[r2SCAN] AlSrSiH(112̄0) slab (space group P3m1), t_film = 4.2 Å: electron affinity = 3.08 eV
[PBEsol] gold aluminum sulfide AuAlS₂ (space group P2/c), (110) surface, t_film = 9.4 Å: electron affinity = 5.05 eV
[r2SCAN+rVV10] ReTl₂Cl₂Br₄(110) slab (space group C2/m), t_film = 23.0 Å (remark: not the ground state): electron affinity = 4.77 eV
[LDA] magnesium lead tin sulfide MgPb₂Sn₂S₅ (space group R3m), (112̄0) surface, t_film = 4.0 Å: electron affinity = 3.27 eV
[r2SCAN] scandium indium aluminum nitride ScIn₃AlN₅ (space group Imm2), (100) surface, t_film = 3.4 Å: electron affinity = 3.38 eV
[PBEsol] GaIn₄As₄Sb(100) slab (space group I4̄m2), t_film = 8.6 Å: electron affinity = 4.08 eV
[SOGGA] calcium bismuth oxide CaBi₂O₄ (space group C2/m), (110) surface, t_film = 13.3 Å: electron affinity = 3.46 eV
[HSE06+D3(BJ)] CdHgTe2 (space group P21/c), sheet, 1 layer: electron affinity = 3.87 eV
[LDA] cesium nickel bromide CsNiBr₃ (space group P6₃/mmc), (112̄0) surface, t_film = 11.1 Å: electron affinity = 4.85 eV
[HSE12s+SOC] double perovskite BiLuSr₂O₆(010) slab, t_film = 5.9 Å: electron affinity = 3.14 eV
[LAK] BeO (space group F-43m), (110) surface, 8.1 Å film: electron affinity = 1.21 eV [experimental value: BeO (P63mc): electron affinity = 1.5 eV]
[r2SCAN+D3(BJ)-ATM] Sn₄TiS₅Se₅, isolated sheet (remark: doubtful): electron affinity = 5.69 eV
[HISS+SOC] sodium tin bromide NaSnBr₃, Cl_{Br} center (next to 3 Na and 3 Sn) in a sheet, site fraction 1/12: electron affinity = 3.77 eV
[r2SCAN+rVV10] strontium calcium chromium oxide SrCaCr₂O₈ (space group I4̄m2), (100) surface, t_film = 3.7 Å: electron affinity = 4.20 eV
[PBEsol] Cd₂OSe(100) slab (space group Cmc2₁), t_film = 3.7 Å: electron affinity = 4.10 eV
[HISS] cesium cadmium thallium chloride CsCdTlCl₆ (space group P312), (112̄0) surface, t_film = 13.6 Å: electron affinity = 4.75 eV
[HSEsol] lutetium bismuth oxide LuBiO₂ (space group R3̄m), (112̄0) surface, t_film = 6.8 Å (remark: doubtful: this k-mesh is coarse for a metal): electron affinity = 2.60 eV
[HSEsol] K₃F₂Br(100) slab (space group Immm), t_film = 10.7 Å: electron affinity = 1.03 eV
[HSE06] Cd₃MgSeTe₃(112̄0) slab (space group P3m1), t_film = 6.8 Å: electron affinity = 3.43 eV
[HSE06] beryllium thallium chloride BeTlCl₃ (space group C2/m), (110) surface, t_film = 6.8 Å: electron affinity = 2.17 eV
[HSE06] trirutile Ta₂ZnO₆(001) slab, t_film = 13.7 Å: electron affinity = 4.16 eV
[HSE06] NaAgIn2Te4 (space group I-42m), (100) surface, 6.4 Å film: electron affinity = 3.84 eV
[PBEsol] BaCaAsF (space group P4/nmm), (100) surface, 9.4 Å film: electron affinity = 2.01 eV
[HSE12s] HfSeTe (space group Pm), sheet, 1 layer (remark: doubtful): electron affinity = 4.82 eV
[optB86b-vdW+U] vanadium selenide VSe₂, I_{Se} center in a sheet, 12.5% I-doped (remark: doubtful): electron affinity = 4.96 eV
[r2SCAN] Zn2Sn2GeO8 (space group C2/m), (100) surface, 10.4 Å film: electron affinity = 5.13 eV
[HSE06] Ba2UCuO6 (space group I4/m), (100) surface, 11.4 Å film: electron affinity = 2.77 eV
[rVV10] InLiI₄O₁₂ (space group P1̄), isolated sheet, 1L: electron affinity = 4.11 eV
[PBEsol+D3(BJ)] potassium lithium indium arsenide K₂LiInAs₂ (space group Cmce), (110) surface, t_film = 14.8 Å: electron affinity = 2.65 eV
[HSE06+D3(BJ)] Zr₂SSeTe₂ (space group Pm), isolated sheet, N = 4 layers (remark: doubtful): electron affinity = 4.80 eV
[PBEsol] rubidium strontium tin selenide Rb₂SrSn₂Se₄ (space group C2/m), (010) surface, t_film = 6.3 Å: electron affinity = 2.84 eV
[r2SCAN] cadmium oxide CdO (space group P6₃/m), (101̄0) surface, t_film = 19.7 Å: electron affinity = 4.60 eV